TaMoAs2 [Imm2], +2% biaxial strain in the (100) plane | SCAN+rVV10 | calculated band-gap energy: 0.0 eV
TaW2Ti2 [I4/mmm, No. 139] | PBEsol | bulk modulus: 187 GPa
PtCuSbS2 [Cmc21, No. 36] | r2SCAN | N(E) within ~0.2 eV of EF: 0.135 states/eV per atom
Zr6C2O [P-31m, No. 162] | HSE06 | N(E) within ~0.2 eV of EF: 0.706 states/eV per atom
Ag2CuIn [P4/mmm, No. 123] | vdW-DF-cx | N(E) within ~0.2 eV of EF: 0.289 states/eV per atom | average Fermi velocity: 11.60 10⁵ m/s
KCl2 [I4/mmm, No. 139] | r2SCAN | V/N: 32 Å³/atom
Co3N [P6322] | PBEsol+SOC | magnetic moment: 0.6 μB/atom
Hf3TeSe [Cmcm, No. 63] | MACE-MPA-0 (machine-learned potential) (remark: doubtful: it includes the strain energy of another functional's geometry) | alloy formation enthalpy from the I4/mmm parent compounds Hf3Te2 and Hf3Se2: 11.59 meV per atom
ZrPtPdZn [I-4m2, No. 119] | revTPSS (remark: doubtful: it includes the strain energy of another functional's geometry) | formation energy: -0.8 eV per atom
ordered MgSbS2Br0.5Cl0.5 [Cm, No. 8] | mBEEF (remark: doubtful) | effective mass of electrons: 0.48 mₑ
ZrAuCu [P-6m2, No. 187] | r2SCAN+rVV10 | N(E) within ~0.2 eV of EF: 0.579 states/eV per atom | average Fermi velocity: 4.761 10⁵ m/s | Drude plasma energy ħω_p averaged over directions: 4.921 eV | in-plane Drude plasma frequency: 4.567 eV | intraband plasma frequency ωp (E ∥ c): 5.562 eV | direction-averaged ρλ: 11.38 10⁻¹⁶ Ω m²
ScTi [P-6m2, No. 187], 1/1 superlattice | LDA | calculated band-gap energy: 0.0 eV